Computed values

At the HSE06 + spin-orbit coupling level, tetragonal Zr2Ni2AlSb (space group #122) shows an undoped Seebeck coefficient at 600 K in the density-of-states scattering model of -598 μV/K and an undoped Seebeck coefficient at 900 K in the density-of-states scattering model of -431 μV/K.
According to r2SCAN + spin-orbit coupling, tetragonal Ag2ZnSiO4 (space group #82) (remark: The undoped crystal's own electrons and holes change the coefficient by 10 μV/K or more up to 10¹⁸ per cm³ at 600 K and up to 10¹⁹ at 900 K, and the second set's often at heavier doping and lower temperature too. Those values, of which some even have their sign reversed, hang on the gap, and on giving electrons and holes the same relaxation time. r2SCAN usually makes a gap too narrow. HSE06 gives these bands a gap of 2.06 eV) has an undoped Seebeck coefficient at 600 K in the density-of-states scattering model of -656 μV/K and an undoped Seebeck coefficient at 900 K in the density-of-states scattering model of -419 μV/K.
At the r2SCAN + spin-orbit coupling level, permingeatite (Cu3SbSe4) (remark: The undoped crystal's own electrons and holes change the coefficient by 10 μV/K or more up to 10²¹ per cm³ at 300 K, up to 10²¹ at 600 K and up to 10²¹ at 900 K, and the second set's often at heavier doping and lower temperature too. Those values hang on the overlap, and on giving electrons and holes the same relaxation time. r2SCAN can close a real gap. HSE06 gives these bands no gap) shows an undoped Seebeck coefficient at room temperature in the density-of-states scattering model of 12 μV/K, an undoped Seebeck coefficient at 600 K in the density-of-states scattering model of 17 μV/K and an undoped Seebeck coefficient at 900 K in the density-of-states scattering model of 20 μV/K.
According to r2SCAN + spin-orbit coupling, GeSe (space group R-3m) (remark: The undoped crystal's own electrons and holes change the coefficient by 10 μV/K or more up to 10¹⁹ per cm³ at 300 K, up to 10²⁰ at 600 K and up to 10²⁰ at 900 K, and the second set's often at heavier doping and lower temperature too. Those values, of which some even have their sign reversed, hang on the gap, and on giving electrons and holes the same relaxation time. r2SCAN usually makes a gap too narrow. HSE06 gives these bands a gap of 0.23 eV) has an undoped Seebeck coefficient at room temperature in the density-of-states scattering model of -10 μV/K, an undoped Seebeck coefficient at 600 K in the density-of-states scattering model of 21 μV/K and an undoped Seebeck coefficient at 900 K in the density-of-states scattering model of 36 μV/K.